Simulation summary

Within HSE06 on r²SCAN+rVV10 geometries, wurtzite GaN co-doped with Mg (16.7% of cation sites) and Hf (16.7% of cation sites) (uniform switching path through layered-hexagonal, (0001) film, ε_biax = +2%, one quasirandom Ga32Mg8Hf8N48 cell) is found to have a computed band gap (at the transition state) of 2.65 eV.
Within DFT (PBEsol), antipolar orthorhombic (Pbca) ZrO2 with Al on 6.25% of the cation sites and compensating vacancies on 1.56% of the O sites, with the dopants filling adjacent cation planes in turn, normal to the polar phase's b axis (stress-free, Zr30Al2O63 cell) (remark: not checked against measurements) is found to have a computed band gap (counting any defect levels) of 3.63 eV.
wurtzite GaN with substitutional Ca on 18.8% of cations, charge-compensated by N vacancies on 6.25% of the N sublattice (fully relaxed Ga39Ca9N45 supercell, one special quasi-random structure) was studied in DFT (r2SCAN) (remark: the same calculation in HSE06 missed its lab check), where its computed band gap (counting any defect levels) equals 0.70 eV.
Within HSE06 on r²SCAN+rVV10 geometries, a parallel bilayer of boron phosphide in Ab Bc stacking (stacking written from the bottom layer up, anion sites capitalized) (remark: not checked against measurements) is found to have a computed band gap of 1.19 eV.
Within HSE06 on r²SCAN+rVV10 geometries, wurtzite ZnO with Co on 4.17% of the cation sites (stress-free, one quasi-random Zn46Co2O48 cell, uniform polarization reversal through the layered hexagonal structure) (remark: a structure has almost no gap, so the k-mesh may be too coarse) is found to have a computed band gap (at the transition state) of 2.16 eV.
the P21/c monoclinic phase of Hf0.25Zr0.75O2 with Si dopants occupying 6.25% of cation sites (fully relaxed Zr23Hf7Si2O64 supercell, one special quasi-random structure) was studied in hybrid DFT (HSE06) (remark: not checked against measurements), where its computed band gap (counting any defect levels) equals 5.50 eV.
N-doped antipolar Pbca HfO2 (3.12% of anion sites) with charge-compensating vacancies on 1.56% of the O sites (sharing the in-plane lattice of the polar phase's (001) film at 0% biaxial strain, in the orientation where its own energy is lowest, Hf32O61N2 computational cell) was studied in DFT (r2SCAN) (remark: not checked against measurements), where its computed band gap (counting any defect levels) equals 3.80 eV.
Within hybrid DFT (HSE06), monoclinic ZrO2 of space group P21/c doped with La (3.12% of cation sites) and Sc (3.12% of cation sites), compensated by vacancies on 1.56% of O sites (fully relaxed Zr30LaScO63 supercell, one special quasi-random structure) (remark: not checked against measurements) is found to have a computed band gap (counting any defect levels) of 5.04 eV.
layered hexagonal (held flat) Al0.75Sc0.25N with Mg on 4.17% of the cation sites and Zr on 4.17% of the cation sites (stress-free, one quasi-random Al32Sc12Zr2Mg2N48 cell) was studied in DFT (LDA) (remark: the same calculation in HSE06 missed its lab check), where its computed band gap (counting any defect levels) equals 1.62 eV.
monoclinic P21/c Hf0.5Zr0.5O2 co-doped with La (6.25%) and Ta (6.25%) on the cation sublattice (epitaxially strained to the (001) plane of the polar phase at -2% biaxial strain, in its own lowest-energy orientation, single Hf14Zr14La2Ta2O64 SQS) was studied in HSE06 on r²SCAN+rVV10 geometries (remark: not checked against measurements), where its computed band gap (counting any defect levels) equals 5.16 eV.
Within r²SCAN+rVV10, cubic zinc-blende ZnO with Al substituted on 8.33% of the cation sites and 4.17% of the cation sites left vacant for charge compensation (fully relaxed Zn42Al4O48 supercell, one special quasi-random structure) (remark: the same calculation in HSE06 missed its lab check) is found to have a computed band gap (counting any defect levels) of 1.08 eV.
Within hybrid DFT (HSE06), monoclinic P21/c ZrO2 co-doped with Ba (6.25%) and Nb (12.5%) on the cation sublattice (fully relaxed Zr26Nb4Ba2O64 supercell, one special quasi-random structure) (remark: not checked against measurements; the monoclinic phase is strongly distorted) is found to have a computed band gap (counting any defect levels) of 4.47 eV.
La/Cl co-substituted polar orthorhombic ZrO2, La at 3.12% of the cation sublattice and Cl at 1.56% of the anion sublattice (cell relaxed to zero stress, single Zr31LaO63Cl SQS, lowest-energy polarization inversion path found with no imposed uniformity, 32 f.u.) was studied in HSE06 on r²SCAN+rVV10 geometries (remark: the saddle is unconfirmed), where its computed band gap (at the transition state) equals 5.59 eV.
Within DD-PBE0 on r²SCAN+rVV10 geometries, (Ga + Cl)-doped rutile TiO2 (16-f.u. cell, 1 Ti replaced with Ga, 1 O replaced with Cl) (stress-free Cm structure, most stable atomic arrangement found) (remark: not checked against measurements; the rutile cell can't hold a distortion that may lower it) is found to have a computed band gap of 3.22 eV.
Within HSE06 on r²SCAN+rVV10 geometries, polar orthorhombic (Pca21) ZrO2 with La on 6.25% of the cation sites and compensating vacancies on 1.56% of the O sites (epitaxially strained to the (001) plane of the polar phase at +3% biaxial strain, in its own lowest-energy orientation, single Zr30La2O63 SQS) (remark: not checked against measurements) is found to have a computed band gap (counting any defect levels) of 4.96 eV.
Within HSE06 on r²SCAN+rVV10 geometries, a bilayer of GaSe-type GaInTe2 (Te-Ga-In-Te from the bottom) on GaSe-type GaInTe2 (Te-In-Ga-Te from the bottom) in AbbA BccB stacking (stacking written from the bottom layer up, anion sites capitalized) (remark: not checked against measurements) is found to have a computed band gap of 1.53 eV.
Within HSE06 on r²SCAN+rVV10 geometries, cation-codoped polar orthorhombic Hf0.5Zr0.5O2 containing Mg (3.12% of cation sites) and Ta (6.25% of cation sites) (stress-free cell, one SQS of composition Zr15Hf14Ta2MgO64, uniform +P to -P reversal, polar ↔ spacer layers) (remark: another path to the same state is lower) is found to have a computed band gap (at the transition state) of 5.77 eV.
rock salt ZnO with La on 8.33% of the cation sites and compensating vacancies on 4.17% of the cation sites (stress-free, one quasi-random Zn42La4O48 cell) was studied in HSE06 on r²SCAN+rVV10 geometries (remark: this method missed its lab check), where its computed band gap (counting any defect levels) equals 3.06 eV.
polar orthorhombic (Pca21) HfO2 with Sr on 6.25% of the cation sites and Mo on 6.25% of the cation sites (stress-free, one quasi-random Hf28Sr2Mo2O64 cell, uniform polarization reversal with the polar and spacer layers swapping roles) was studied in HSE06 on r²SCAN+rVV10 geometries, where its computed band gap (at the transition state) equals 3.24 eV.
cation-deficient wurtzite AlN with 2.08% of cation sites vacant to compensate Si on 6.25% of cation sites (uniform switching path through layered-hexagonal, (0001) film, ε_biax = -3%, one quasirandom Al44Si3N48 cell) was studied in HSE06 on r²SCAN+rVV10 geometries, where its computed band gap (at the transition state) equals 4.76 eV.
a 180° domain wall on the (110) plane of Pca2_1 Hf0.5Zr0.5O2 (with the tetragonal pattern kept and the polar layers in register, cations ordered in planes that alternate along c) was studied in HSE06 on r²SCAN+rVV10 geometries (remark: not checked against measurements), where its computed band gap (with the walls, on the supercell's k-mesh) equals 5.48 eV, its valence band edge relative to a single domain's equals 0.15 eV and its conduction band edge relative to a single domain's equals 0.00 eV.
Within DFT (r2SCAN), Pbcn-phase HfO2 with Al and P substituting 9.38% and 9.38% of the cations, respectively (fully relaxed Hf26Al3P3O64 supercell, one special quasi-random structure) (remark: not checked against measurements) is found to have a computed band gap (counting any defect levels) of 4.40 eV.
non-polar orthorhombic HfO2 (space group Pbcn) doped with 3.12 cat.% Be and charge-balanced by oxygen vacancies on 1.56% of oxygen sites (epitaxially strained to the (001) plane of the polar phase at 0% biaxial strain, in its own lowest-energy orientation, single Hf31BeO63 SQS) was studied in HSE06 on r²SCAN+rVV10 geometries (remark: not checked against measurements), where its computed band gap (counting any defect levels) equals 5.78 eV.
layered hexagonal (held flat) ZnS with Ca on 16.7% of the cation sites (stress-free, one quasi-random Zn40Ca8S48 cell) was studied in DFT (r2SCAN) (remark: the same calculation in HSE06 missed its lab check), where its computed band gap (counting any defect levels) equals 2.02 eV.